DFT results

[r²SCAN] diamond cubic silicon in Fd-3m, Se_Si, charge state +2: on-site force constant of Se (in any direction) = 7.8 eV/Å²
[HSE06] zinc-blende Ge0.5Si0.5, Se_Ge, ordered approximant, q = +1 defect with 1 unpaired e⁻ (remark: from a small supercell, whose images affect the defect strongly): on-site force constant of Se (softest direction) = 5.9 eV/Å², on-site force constant of Se (intermediate direction) = 5.9 eV/Å², on-site force constant of Se (stiffest direction) = 7.4 eV/Å²